Crystal & System & Method & Remark & Result \\
\hline
oxygen-vacancy–fluorine complex near the interface of an amorphous Al$_{2}$O$_{3}$ film on amorphous InGaZnO$_{4}$ & d$_{int}$ = 1.2 Å (in a-Al$_{2}$O$_{3}$, from interface #1) & HSE06 hybrid DFT & one site in one model; includes a wider rearrangement of the stack; a lower structure may be missing; not checked against measurements & binding energy of F relative to a free F atom (positive if bound), Fermi level at the VBM of amorphous InGaZnO$_{4}$ 1.95 eV; detachment energy of fluorine as a free atom when the Fermi level lies at midgap of amorphous InGaZnO$_{4}$ 3.26 eV; dissociation energy for release of a free F atom, E$_{F}$ = E$_{CBM}$ of a-InGaZnO$_{4}$ 4.58 eV \\
gaseous RuBr(CO)4⁻ & singlet, anion of: bromotetracarbonylruthenium & ωB97X-D3(BJ) & - & internuclear separation R(Ru–Br) 2.595 angstrom; shortest Ru–C bond length (central atom to ligand) 1.849 angstrom; max. central atom-ligand distance d(Ru-C) 1.933 angstrom; minimum Br-Ru-C angle 87 deg; max. bond angle Br-Ru-C 180 deg; smallest ∠(C–Ru–C) 93 deg \\